bare tungsten(110), reaction EtOH → C2H5O* + H* (by C-H scission; EtOH = ethanol), 1.13 nm² cell; optB88-vdW//r²SCAN+rVV10 (remark: not checked against measurements); reaction energy from the separated reactants to the adsorbed products, with the surface annealed: -1.46 eV
dissociation step *CH$_3$NH → *CH$_3$ + *NH on the (111) facet of NiSi terminated by both Ni and Si; optB88-vdW//rev-vdW-DF2 (remark: not checked against measurements); energy change of the surface reaction, each species adsorbed on its own: -0.93 eV